First-principles data

Within r2SCAN, Li3Mn2PaSe6 (C2/m, No. 12) is found to have an electron mass (along b) of 50 m_e.
Within r2SCAN, KCuPdS5 (P2_1/m, No. 11) is found to have an electron mass (at 16° from c) of 1.4 m_e, an electron mass (along b) of 2.4 m_e and an electron mass (at 16° from the normal to the bc plane) of 3.4 m_e.
Within r2SCAN, NaNpF5 (C2/c, No. 15) is found to have an electron mass (along c) of 4.4 m_e.
Within r²SCAN+rVV10, C7H5O2Cl (P-1, No. 2) is found to have an electron mass (at 6° from the normal to the ac plane) of 2.4 m_e, an electron mass (at 16° from a) of 3.6 m_e and an electron mass (at 18° from the normal to the ab plane) of 17 m_e.
LaCuW2O8 (P-1) was studied in r2SCAN, where its electron mass (at 16° from [1−1−1]) equals 1.1 m_e, its electron mass (at 11° from [01−1]) equals 1.8 m_e and its electron mass (at 14° from the normal to the bc plane) equals 4.0 m_e.
Within r²SCAN+rVV10, C3H6Cl4CuN2O (P2_1/c, No. 14) is found to have an electron mass (at 4° from c) of 31 m_e.
Na2AcTcN4 (Pmn21) was studied in r2SCAN, where its electron mass (along c) equals 1.5 m_e, its electron mass (along a) equals 2.5 m_e and its electron mass (along b) equals 3.0 m_e.
Within r2SCAN, Li6RuN4 (P4_2/nmc, No. 137) is found to have an electron mass (in the ab plane) of 3.5 m_e and an electron mass (along c) of 2.6 m_e.
Within r²SCAN+U, MnZrNbO6 (P4_2nm, No. 102) is found to have an electron mass (in the ab plane) of 30 m_e and an electron mass (along c) of 28 m_e.
Within r²SCAN+rVV10, C12H24Br2CaN6O7 (C2, No. 5) is found to have an electron mass (along b) of 1.1 m_e, an electron mass (at 6° from a) of 2.3 m_e and an electron mass (at 6° from the normal to the ab plane) of 8.9 m_e.
Cu2WO5 (C2/m, No. 12) was studied in r2SCAN, where its electron mass (along b) equals 8.3 m_e, its electron mass (at 11° from the normal to the bc plane) equals 9.1 m_e and its electron mass (at 11° from c) equals 13 m_e.
Within r²SCAN+rVV10, LiTl3S2 (C2/m, No. 12) is found to have an electron mass (at 17° from the normal to the bc plane) of 0.29 m_e, an electron mass (at 17° from c) of 0.71 m_e and an electron mass (along b) of 1.1 m_e.
Within r2SCAN, Y4Cu7O16 (P-1) is found to have an electron mass (at 17° from a) of 5.8 m_e, an electron mass (at 11° from [111]) of 9.1 m_e and an electron mass (at 12° from [01−1]) of 30 m_e.
Within r²SCAN+rVV10, CsScCl4 (Pbcn, No. 60) is found to have an electron mass (along c) of 23 m_e and an electron mass (along a) of 31 m_e.
Within r²SCAN+rVV10, NaSmTe2 (R-3m, No. 166) is found to have an electron mass (in the ab plane) of 0.39 m_e and an electron mass (along c) of 0.58 m_e.
Within r²SCAN+rVV10, CsYCd2Br8 (C2/m) is found to have an electron mass (along b) of 0.44 m_e, an electron mass (at 10° from a) of 0.68 m_e and an electron mass (at 10° from the normal to the ab plane) of 0.80 m_e.